* elementary step Al(CH3)3* → Al(CH3)2* + CH3* on Ru(0001) in the presence of 5.9 preadsorbed CH3 per nm², 1.02 nm² cell: harmonic transition-state theory on RPBE//rev-vdW-DF2 (remark: the layer rearranges into a higher form than its reference, and a lower one may exist; may be too fast, as any rise to the separated fragments isn't counted; the reactant is unbound in this method, so this means little) log10 of the forward rate constant in s⁻¹ (200 °C) 10.3, log10 of the forward rate constant in s⁻¹ (300 °C) 10.9, log10 of the forward rate constant in s⁻¹ (400 °C) 11.3
* reaction Ir(Cp)* → Ir* + (Cp)* on Ir(111) precovered with 5.8 O per nm², 1.03 nm² cell: harmonic transition-state theory on r2SCAN+rVV10//rev-vdW-DF2 (remark: the same calculation in rev-vdW-DF2 missed its lab check on clean surfaces' barriers; DFT didn't follow the whole path) log10 of the forward rate constant in s⁻¹ (200 °C) -13.7, log10 of the forward rate constant in s⁻¹ (300 °C) -9.5, log10 of the forward rate constant in s⁻¹ (400 °C) -6.5, log10 of the backward rate constant in s⁻¹ (300 °C, per site at unit coverages) -3.4
* reaction of adsorbed Zn(C2H5) with adsorbed H to form adsorbed Zn and adsorbed C2H6 on Mo(110): harmonic transition-state theory on rev-vdW-DF2 (remark: this method missed its lab check on barriers; only an estimate, as no saddle converged) log10 of the forward rate constant in s⁻¹ (200 °C, per site at unit coverages) 2.4, log10 of the forward rate constant in s⁻¹ (300 °C, per site at unit coverages) 4.0, log10 of the forward rate constant in s⁻¹ (400 °C, per site at unit coverages) 5.2, log10 of the backward rate constant in s⁻¹ (300 °C, per site at unit coverages) 3.8
* loss of chlorine from SiCl2N(C(CH3)(NCH3))(CH3)* to form SiClN(C(CH3)(NCH3))(CH3)* and Cl* on the Si-terminated (111) facet of NiSi2: harmonic transition-state theory on optB88-vdW//rev-vdW-DF2 (remark: the same calculation in rev-vdW-DF2 missed its lab check on barriers) log10 of the forward rate constant in s⁻¹ (200 °C) 8.6, log10 of the forward rate constant in s⁻¹ (300 °C) 9.3, log10 of the forward rate constant in s⁻¹ (400 °C) 9.8, log10 of the backward rate constant in s⁻¹ (300 °C, per site at unit coverages) 7.1
* CH3C(CH2)NH2* dissociation to CH2C(CH2)NH2* + H* on Ni-terminated δ-Ni2Si(100) (cell axes ordered b < a < c): harmonic transition-state theory on rev-vdW-DF2 (remark: this method missed its lab check on barriers) log10 of the forward rate constant in s⁻¹ (200 °C) 4.8, log10 of the forward rate constant in s⁻¹ (300 °C) 6.3, log10 of the forward rate constant in s⁻¹ (400 °C) 7.4, log10 of the backward rate constant in s⁻¹ (300 °C, per site at unit coverages) 7.3, log10 of the reaction probability per collision from the gas (300 °C) 0.0
* the reaction Rh(MeCp)* + O* → Rh* + cyclo[C(CH3)(O)CHCHCHCH]* on Rh(211): harmonic transition-state theory on r2SCAN+rVV10//rev-vdW-DF2 (remark: the same calculation in rev-vdW-DF2 missed its lab check on barriers; the saddle is only one stage's, and another may be higher; a much lower path may exist; DFT didn't follow the whole path; the slab's lower magnetic state isn't used) log10 of the forward rate constant in s⁻¹ (200 °C, per site at unit coverages) -10.9, log10 of the forward rate constant in s⁻¹ (300 °C, per site at unit coverages) -6.7, log10 of the forward rate constant in s⁻¹ (400 °C, per site at unit coverages) -3.8, log10 of the backward rate constant in s⁻¹ (300 °C, per site at unit coverages) 3.7
* the reaction CH3CH2CH3* → CH3CHCH3* + H* on Si-terminated C54-TiSi2(111): harmonic transition-state theory on optB88-vdW//rev-vdW-DF2 (remark: the same calculation in rev-vdW-DF2 missed its lab check on barriers) log10 of the forward rate constant in s⁻¹ (200 °C) -3.4, log10 of the forward rate constant in s⁻¹ (300 °C) -0.8, log10 of the forward rate constant in s⁻¹ (400 °C) 1.0, log10 of the backward rate constant in s⁻¹ (300 °C, per site at unit coverages) 1.6, log10 of the reaction probability per collision from the gas (300 °C) -12.8
* elementary step PH2* → PH* + H* at the Ni/Si-terminated (111) surface of NiSi: harmonic transition-state theory on optB88-vdW//rev-vdW-DF2 (remark: the same calculation in rev-vdW-DF2 missed its lab check on barriers; the surface itself rearranges) log10 of the forward rate constant in s⁻¹ (200 °C) 9.5, log10 of the forward rate constant in s⁻¹ (300 °C) 10.1, log10 of the forward rate constant in s⁻¹ (400 °C) 10.4, log10 of the backward rate constant in s⁻¹ (300 °C, per site at unit coverages) 6.0